[DFT (r2SCAN)] Sr3Ga3Al (space group C2/m, monoclinic): Im ε_inter at ħω = 3 eV = 12, Im ε_inter at ħω = 5 eV = 4.5
[DFT (r2SCAN)] Ta2Nb2Pd (space group Fmmm, orthorhombic): Im ε_inter at ħω = 3 eV = 15, Im ε_inter at ħω = 5 eV = 14
[DFT (r2SCAN)] Rb (space group I4/mmm, tetragonal): Im ε_inter at ħω = 0.5 eV = 0.00, Im ε_inter at ħω = 0.75 eV = 0.02, Im ε_inter at ħω = 1 eV = 0.12, Im ε_inter at ħω = 1.25 eV = 0.26, Im ε_inter at ħω = 1.5 eV = 0.31, Im ε_inter at ħω = 2 eV = 0.25
[DFT (r2SCAN)] Zr4Co3Ga16 (space group P4/mmm): Im ε_inter at ħω = 0.5 eV = 42, Im ε_inter at ħω = 0.75 eV = 39, Im ε_inter at ħω = 1 eV = 38, Im ε_inter at ħω = 1.25 eV = 36, Im ε_inter at ħω = 1.5 eV = 31, Im ε_inter at ħω = 2 eV = 25
[DFT (r2SCAN)] HfTa2Mo3 (space group P4/mmm, tetragonal): Im ε_inter at ħω = 3 eV = 18, Im ε_inter at ħω = 5 eV = 15
[DFT (r2SCAN)] Ta3Nb2W4 (space group C2/m, monoclinic): Im ε_inter at ħω = 0.5 eV = 88, Im ε_inter at ħω = 0.75 eV = 44, Im ε_inter at ħω = 1 eV = 31, Im ε_inter at ħω = 1.25 eV = 23, Im ε_inter at ħω = 1.5 eV = 20, Im ε_inter at ħω = 2 eV = 21
[DFT (r2SCAN)] Zr4Al2CN (space group P-3m1, trigonal): Im ε_inter at ħω = 3 eV = 13, Im ε_inter at ħω = 5 eV = 9.5
[DFT (r2SCAN)] MoRh2Pt4 (space group C2/m, monoclinic): Im ε_inter at ħω = 0.5 eV = 167, Im ε_inter at ħω = 0.75 eV = 117, Im ε_inter at ħω = 1 eV = 94, Im ε_inter at ħω = 1.25 eV = 70, Im ε_inter at ħω = 1.5 eV = 60, Im ε_inter at ħω = 2 eV = 42